Calculated properties

At the r²SCAN level, calcium fluoride(100) surface (Fm-3m) (fluorite-type structure, 16.3 Å slab, relaxed in the 1×1 cell, a cut that shares one atomic plane's atoms between the two sides, with F outermost on both sides, for the F atom 2.25 Å below the outermost atom) (remark: may depend on the slab's thickness) shows an outward displacement from the bulk site of 0.21 Å, a lateral displacement from the bulk site of 0.00 Å, a Bader charge of -0.84 e and a shortest F-Ca distance of 2.254 Å.
At the GGA-PBEsol level, the step running along [-12-10] that results from misorientation towards (0001) on the (10-11) surface of cobalt (P63/mmc) (unreconstructed, terrace ending in a close pair of planes, one layer high, from the vicinal (20-23) surface with terraces 10.0 Å wide, second lowest-energy edge termination in PBEsol, whose least coordinated atom is Co with 7 neighbours, for the Co atom with 7 neighbours within 2.92 Å) shows an outward displacement from the bulk site (normal to the vicinal surface) of -0.13 Å, a mean change in its bond lengths from the bulk of -2.1 %, a centre of its occupied d states (relative to the Fermi level) of -1.97 eV and an atomic magnetic moment of 1.77 μB.
At the GGA-PBEsol level, the non-close-packed step running along [11-2] on the (111) surface of cobalt disilicide (fluorite structure, unreconstructed, terrace ending in a whole Si-Co-Si layer, one layer high, from the vicinal (597) surface with terraces 13.2 Å wide, lowest-energy edge termination in PBEsol at midway chemical potentials, whose least coordinated atom is Si with 5 neighbours, with 1 more Si atom per period than the crystal and its terraces would have, mean over the Si atoms with 8 neighbours within 2.76 Å) shows an outward displacement from the bulk site (normal to the vicinal surface) of 0.02 Å and a mean change in its bond lengths from the bulk of -0.2 %.
According to GGA-PBEsol, the step along [1-12] on the (110) surface of Rh (Fm-3m) (unreconstructed, one layer high, from the vicinal (7 5 -1) surface with terraces 6.5 Å wide, for the Rh atom with 7 neighbours within 3.20 Å) has an outward displacement from the bulk site (normal to the vicinal surface) of -0.12 Å, a mean change in its bond lengths from the bulk of -2.3 % and a centre of its occupied d states (relative to the Fermi level) of -2.41 eV.
At the r²SCAN level, the (311) surface of RuAl (Pm-3m) (16.2 Å slab, relaxed in the 1×1 cell, cut between atomic planes 0.45 Å apart, with Ru outermost on one side and Al on the other, on the side cut with Al outermost, for the outermost Al atom) (remark: r2SCAN probably overstates the clean faces' magnetism) shows an outward displacement from the bulk site of -0.18 Å, a lateral displacement from the bulk site of 0.18 Å, a Bader charge of 1.44 e, a shortest Al-Ru distance of 2.441 Å and an atomic magnetic moment of 0.00 μB.
At the GGA-PBEsol level, a kink on the close-packed B-type step (triangular microfacet) on the (111) surface of aluminum (Fm-3m) (unreconstructed, from the vicinal (9 11 5) surface with kinks 7.1 Å apart and terraces 8.2 Å wide, for the Al atom with 6 neighbours within 3.41 Å) shows an outward displacement from the bulk site (normal to the vicinal surface) of -0.10 Å and a mean change in its bond lengths from the bulk of -2.6 %.
According to r2SCAN+rVV10, carbon(10-10) surface (P63/mmc) (graphitic structure, 17.0 Å slab, relaxed in the 1×1 cell, a cut that shares one atomic plane's atoms between the two sides, for the C atom 1.92 Å below the outermost atom) (remark: may depend on the slab's thickness; the clean faces are a reconstruction, which may need heat to form) has an outward displacement from the bulk site of -0.01 Å, a lateral displacement from the bulk site of 0.21 Å, a Bader charge of 0.06 e and a shortest C-C distance of 1.419 Å.
According to r²SCAN, osmium(0001) surface (P63/mmc) (17.3 Å slab, relaxed in the 1×1 cell, cut between atomic planes 2.16 Å apart, for the Os atom 2.08 Å below the outermost atom) has an outward displacement from the bulk site of 0.01 Å, a lateral displacement from the bulk site of 0.00 Å, a Bader charge of 0.09 e and a shortest Os-Os distance of 2.611 Å.
According to r²SCAN, tantalum nitride(01-12) surface (P-6m2) (WC-type structure, 16.3 Å slab, relaxed in the 1×1 cell, cut between atomic planes 0.42 Å apart, with N outermost on one side and Ta on the other, on the side cut with N outermost, for the Ta atom 0.77 Å below the outermost atom) (remark: r2SCAN probably overstates the clean faces' magnetism) has an outward displacement from the bulk site of -0.02 Å, a lateral displacement from the bulk site of 0.10 Å, a Bader charge of 2.06 e, a shortest Ta-N distance of 1.917 Å and an atomic magnetic moment of 0.00 μB.
According to r²SCAN, magnesium(01-12) surface (P63/mmc) (16.9 Å slab, relaxed in the 1×1 cell, cut between atomic planes 0.63 Å apart, for the Mg atom 1.75 Å below the outermost atom) has an outward displacement from the bulk site of 0.05 Å, a lateral displacement from the bulk site of 0.03 Å and a shortest Mg-Mg distance of 3.121 Å.
At the r²SCAN level, IrAl3(0001) surface (P63/mmc) (Na3As-type structure, 15.5 Å slab, relaxed in the 1×1 cell, cut between atomic planes 1.24 Å apart, with Al outermost on both sides, for the outermost Al atom) (remark: r2SCAN probably overstates the clean faces' magnetism; may depend on the slab's thickness) shows an outward displacement from the bulk site of -0.07 Å, a lateral displacement from the bulk site of 0.00 Å, a Bader charge of 1.19 e, a shortest Al-Al distance of 2.548 Å and an atomic magnetic moment of 0.12 μB.
At the r²SCAN level, vanadium(100) surface (Im-3m) (16.4 Å slab, relaxed in the 1×1 cell, cut between atomic planes 1.49 Å apart, for the V atom 1.31 Å below the outermost atom) (remark: r2SCAN probably overstates the clean faces' magnetism) shows an outward displacement from the bulk site of 0.02 Å, a lateral displacement from the bulk site of 0.00 Å, a Bader charge of -0.02 e, a shortest V-V distance of 2.484 Å and an atomic magnetic moment of 0.30 μB.
According to r²SCAN, barium stannate(100) surface (Pm-3m) (cubic perovskite structure, 16.5 Å slab, relaxed in the 1×1 cell, cut between atomic planes 2.07 Å apart, with Ba and O outermost on one side and Sn and O on the other, on the side cut with Ba and O outermost, for the Sn atom 2.04 Å below the outermost atom) (remark: may depend on the slab's thickness) has an outward displacement from the bulk site of 0.01 Å, a lateral displacement from the bulk site of 0.00 Å, a Bader charge of 2.53 e and a shortest Sn-O distance of 2.037 Å.
According to GGA-PBEsol, a step kink (step edge ∥ [1-11]) on the (110) surface of nickel monoaluminide (Pm-3m) (unreconstructed, from the vicinal (6 5 -2) surface with kinks 8.3 Å apart and terraces 7.7 Å wide, the sort of kink that has 0.5 fewer Al atoms than the crystal and its terraces would have, mean over the Al atoms with 10 neighbours within 2.98 Å) has an outward displacement from the bulk site (normal to the vicinal surface) of 0.10 Å and a mean change in its bond lengths from the bulk of 0.5 %.
According to r²SCAN, CuBe(100) surface (Pm-3m) (16.0 Å slab, relaxed in the 1×1 cell, cut between atomic planes 1.34 Å apart, with Cu outermost on one side and Be on the other, on the side cut with Be outermost, for the Be atom 2.49 Å below the outermost atom) has an outward displacement from the bulk site of -0.01 Å, a lateral displacement from the bulk site of 0.00 Å, a Bader charge of 1.42 e and a shortest Be-Cu distance of 2.314 Å.
According to GGA-PBEsol, the [010]-oriented step edge on the (100) face of nickel (Fm-3m) (unreconstructed, one layer high, from the vicinal (701) surface with terraces 12.1 Å wide, mean over the Ni atoms with 8 neighbours within 2.94 Å) has an outward displacement from the bulk site (normal to the vicinal surface) of -0.06 Å, a mean change in its bond lengths from the bulk of -1.1 %, a centre of its occupied d states (relative to the Fermi level) of -1.71 eV and an atomic magnetic moment of 0.73 μB.
According to r²SCAN, cadmium(10-10) surface (P63/mmc) (15.4 Å slab, relaxed in the 1×1 cell, cut between atomic planes 1.71 Å apart, for the outermost Cd atom) (remark: may depend on the slab's thickness) has an outward displacement from the bulk site of 0.01 Å, a lateral displacement from the bulk site of 0.00 Å, a Bader charge of 0.02 e and a shortest Cd-Cd distance of 2.96 Å.
At the GGA-PBEsol level, the [001]-oriented step edge on the (110) face of iridium (Fm-3m) (unreconstructed, one layer high, from the vicinal (210) surface with terraces 4.1 Å wide, for the Ir atom with 11 neighbours within 3.25 Å) shows an outward displacement from the bulk site (normal to the vicinal surface) of 0.04 Å, a mean change in its bond lengths from the bulk of -0.5 % and a centre of its occupied d states (relative to the Fermi level) of -3.65 eV.
At the GGA-PBEsol level, a kink in the step along [001] on the (110) surface of W (Im-3m) (unreconstructed, from the vicinal (14 7 -1) surface with kinks 11.0 Å apart and terraces 6.7 Å wide, mean over the W atoms with 13 neighbours within 3.28 Å) shows an outward displacement from the bulk site (normal to the vicinal surface) of 0.02 Å, a mean change in its bond lengths from the bulk of -0.5 % and a centre of its occupied d states (relative to the Fermi level) of -3.06 eV.
At the r²SCAN level, titanium dioxide(111) surface (P42/mnm) (rutile-type structure, 15.3 Å slab, relaxed in the 1×1 cell, a corrugated cut whose sides interlock by 0.24 Å, with O outermost on both sides, on one of the slab's two faces, for the O atom 2.30 Å below the outermost atom) (remark: may depend on the slab's thickness; the clean faces are a reconstruction, which may need heat to form) shows an outward displacement from the bulk site of 0.07 Å, a lateral displacement from the bulk site of 0.21 Å, a Bader charge of -1.19 e and a shortest O-Ti distance of 1.849 Å.
At the r²SCAN level, the (001) surface of NbP (I41md) (NbAs-type structure, 17.2 Å slab, relaxed in the 1×1 cell, cut between atomic planes 1.91 Å apart, with Nb outermost on one side and P on the other, on the side cut with Nb outermost, for the outermost P atom) (remark: r2SCAN probably overstates the clean faces' magnetism; the clean faces are a reconstruction, which may need heat to form) shows an outward displacement from the bulk site of 0.72 Å, a lateral displacement from the bulk site of 1.67 Å, a Bader charge of -1.12 e and a shortest P-Nb distance of 2.517 Å.
At the GGA-PBEsol level, the close-packed B-type step (triangular microfacet) on the (111) surface of platinum (Fm-3m) (unreconstructed, one layer high, from the vicinal (331) surface with terraces 5.6 Å wide, for the Pt atom with 9 neighbours within 3.32 Å) shows an outward displacement from the bulk site (normal to the vicinal surface) of 0.03 Å, a mean change in its bond lengths from the bulk of -0.9 % and a centre of its occupied d states (relative to the Fermi level) of -2.83 eV.
According to r²SCAN, CuPd(111) surface (Pm-3m) (15.5 Å slab, relaxed in the 1×1 cell, cut between atomic planes 0.86 Å apart, with Cu outermost on one side and Pd on the other, on the side cut with Pd outermost, for the outermost Pd atom) has an outward displacement from the bulk site of -0.13 Å, a lateral displacement from the bulk site of 0.00 Å, a Bader charge of -0.17 e and a shortest Pd-Cu distance of 2.48 Å.
According to r²SCAN, titanium trialuminide(101) surface (I4/mmm) (D022 structure, 17.4 Å slab, relaxed in the 1×1 cell, cut between atomic planes 0.87 Å apart, with Al outermost on both sides, on one of the slab's two faces, for the Al atom 0.71 Å below the outermost atom) (remark: r2SCAN probably overstates the clean faces' magnetism) has an outward displacement from the bulk site of 0.01 Å, a lateral displacement from the bulk site of 0.11 Å, a Bader charge of -0.15 e, a shortest Al-Al distance of 2.629 Å and an atomic magnetic moment of 0.00 μB.